Simulation summary

[PET-OMAD-S (machine-learned potential)] WSTe(001) surface (F-43m), 10.2 Å thick layer: E_surf = 0.63 J m⁻²
[DFT-r2SCAN] Ca3MnGa3Ge2 (P-62m), (10-10) surface, 18.1 Å film: E_surf = 1.01 J m⁻²
[DFT-r2SCAN] Sr2InSn(100) surface (P2_1/m), 18.7 Å thick layer: E_surf = 0.71 J m⁻²
[DFT-HSE06] CaC2-type barium peroxide(100) surface, 9.4 Å thick layer: E_surf = 1.08 J m⁻²
[r²SCAN+D3(BJ)-ATM] GaAl2P3(10-10) surface (P31m), 17.3 Å thick layer: E_surf = 1.00 J m⁻²
[DFT-r2SCAN] Zr2Co2Al (P4/mbm), (100) surface, 10.3 Å film: E_surf = 2.14 J m⁻²
[DFT (LDA)] Y4Sc3(101) surface (I4/mmm), 13.6 Å thick layer (remark: doubtful: it includes the strain energy of another functional's geometry): E_surf = 1.28 J m⁻²
[DFT-HSE06] CuTiGe(010) surface (Pnma), 5.7 Å thick layer (remark: doubtful: it includes the strain energy of another functional's geometry): E_surf = 1.89 J m⁻²
[DFT-HSE06] B19 TiPt(110) surface (Pmma), 8.2 Å thick layer (remark: doubtful: it includes the strain energy of another functional's geometry): E_surf = 2.06 J m⁻²
[MACE-MPA-0 (machine-learned potential)] TiPt3Si6(11-20) surface (P3m1), 5.7 Å thick layer: E_surf = 1.20 J m⁻²
[MACE-MPA-0+D3(BJ) (machine-learned potential)] MgCd2SSe2(100) surface (Cmc2_1), 12.6 Å thick layer: E_surf = 0.43 J m⁻²
[PET-OMAD-S (machine-learned potential)] Ti3GaN(101) surface (P4/mbm), 13.5 Å thick layer: E_surf = 2.31 J m⁻²